Simulation summary

Crystal & Space group & Case & Functional & Remark & Electron affinity [eV] & experiment \\
\hline
alpha-PbO2-type germanium dioxide(100) surface & Pbcn & d$_{slab}$ = 4.3 Å & GGA-PBEsol & - & 6.14 & - \\
SrCdSbF(100) surface & P4/nmm & d$_{slab}$ = 4.4 Å & PBE+D3(BJ) & - & 3.21 & - \\
ordered Ge$_{0.5}$Si$_{0.5}$O$_2$(001) surface & P2$_1$/c & d$_{slab}$ = 9.4 Å & r2SCAN meta-GGA & - & 4.30 & - \\
ordered Ga$_{0.5}$Al$_{0.5}$N(11$\bar{2}$0) surface & P3m1 & d$_{slab}$ = 4.7 Å & PBE+D3 & - & 3.83 & - \\
alpha-quartz silica(0001) surface & P3$_1$21 & d$_{slab}$ = 16.4 Å & GGA-PBEsol & - & 4.56 & SiO2 (amorphous): electron affinity 0.9 eV (298 K) \\
ordered ZnS$_{0.5}$Te$_{0.5}$(11$\bar{2}$0) surface & P3m1 & d$_{slab}$ = 8.1 Å & PBE+D3 & - & 3.44 & - \\
Ga8Se5Te3 & - & sheet & r2SCAN meta-GGA & doubtful & 3.76 & - \\
w-BN & P63mc & (11-20) surface, 6.4 Å film & HSE06 hybrid DFT & - & 2.31 & BN (cubic, F-43m): electron affinity -0.3 eV \\